The (010) facet of monoclinic ordered Mg₀.₄Zn₀.₆S₀.₂Se₀.₈ (space group Cm, monoclinic) (slab thickness = 6.0 Å) was studied in GGA-PBEsol, where its ionization potential (IP) equals 5.85 eV. The (112̄0) facet of trigonal CsCaInBr₆ (space group P312, trigonal) (slab thickness = 7.2 Å) was studied in HSE, where its ionization potential (IP) equals 7.59 eV. The (101) facet of tetragonal V₂MoO₆ (space group P4₂/mnm, tetragonal) (slab thickness = 8.1 Å) was studied in WC, where its ionization potential (IP) equals 5.42 eV. Within HSE, the (001) surface of Rh2MoO6 (space group P42/mnm) (13.5 Å film) is found to have an ionization potential (IP) of 4.26 eV. The (001) facet of cubic NaRhF₆ (space group Fm3̄m, cubic) (slab thickness = 8.3 Å) was studied in r²SCAN+rVV10, where its ionization potential (IP) equals 8.02 eV. Within GGA-PBEsol, a (010) surface slab of ScAsTe (film thickness ~8 Å, plane indexed on the ordered lattice, P replacing the outermost As atoms) is found to have an ionization potential (IP) of 4.37 eV. Within HSE, the (110) facet of cubic Cs₂LuAgF₆ (space group Fm3̄m, cubic) (slab thickness = 9.7 Å) is found to have an ionization potential (IP) of 7.13 eV. Within r²SCAN, the (110) facet of orthorhombic TiSnS₃Se (space group Imm2, orthorhombic) (slab thickness = 15.1 Å) is found to have an ionization potential (IP) of 6.25 eV. Within r²SCAN, the (100) facet of orthorhombic strontium molybdate (space group Cmcm, orthorhombic) (slab thickness = 3.8 Å) is found to have an ionization potential (IP) of 7.51 eV. Within r²SCAN+rVV10, the (100) facet of orthorhombic lithium stannate (space group Cmc2₁, orthorhombic) (slab thickness = 5.0 Å) is found to have an ionization potential (IP) of 6.54 eV. The (112̄0) facet of trigonal MgCd₂STe₂ (space group P3m1, trigonal) (slab thickness = 4.4 Å) was studied in HSEsol, where its ionization potential (IP) equals 6.38 eV. Within HSE12s, the (010) facet of monoclinic Ba₂GeO₂Te₂ (space group P2₁/m, monoclinic) (slab thickness = 12.8 Å) is found to have an ionization potential (IP) of 5.51 eV. The (101̄0) facet of rhombohedral SrMgSe₂ (space group R3̄m, rhombohedral) (slab thickness = 9.5 Å) was studied in PBEsol+D3 (remark: doubtful: the cells may differ in a second way, such as a distortion that only some of them made, so their differences needn't come from the stated change), where its ionization potential (IP) equals 4.22 eV. Within LDA+U, a sheet of MgMn2O8 (space group P-3m1) (3 layers) is found to have an ionization potential (IP) of 8.55 eV. The (112̄0) facet of rhombohedral In₂Al₂BAs₅ (space group R3m, rhombohedral) (slab thickness = 6.0 Å) was studied in GGA-PBEsol, where its ionization potential (IP) equals 4.68 eV. Within PBEsol+D3, a sheet of Bi2Sb4SeTe8 (space group Cm) (2 layers) (remark: doubtful) is found to have an ionization potential (IP) of 4.82 eV. The (100) facet of triclinic RbCl₃ (space group P1̄, triclinic) (slab thickness = 16.5 Å) was studied in DFT-LDA, where its ionization potential (IP) equals 6.96 eV. Within r²SCAN, the (010) facet of monoclinic OsBiSe (space group P2₁/c, monoclinic) (slab thickness = 6.4 Å) is found to have an ionization potential (IP) of 4.63 eV. Within DFT-LDA, a sheet of CrSeI (space group P21/m) (1 layer) is found to have an ionization potential (IP) of 5.33 eV. The (0001) facet of rhombohedral MgNiO₃ (space group R3̄, rhombohedral) (slab thickness = 13.5 Å) was studied in HSE, where its ionization potential (IP) equals 8.11 eV. Within HSE, the (010) facet of orthorhombic YCuO₃ (space group Pbcm, orthorhombic) (slab thickness = 6.1 Å) is found to have an ionization potential (IP) of 6.41 eV. A 2D form of monoclinic Sb₂SSeTe (space group C2/m, monoclinic) (layer count 1) was studied in HSE06+D3(BJ), where its ionization potential (IP) equals 5.40 eV. The (112̄0) facet of rhombohedral PdNiF₂ (space group R3̄m, rhombohedral) (slab thickness = 4.3 Å) was studied in HSE, where its ionization potential (IP) equals 3.84 eV. A 2D form of orthorhombic titanium trisulfide (space group Cmcm, orthorhombic) (layer count 1) was studied in r²SCAN+D3(BJ), where its ionization potential (IP) equals 5.57 eV.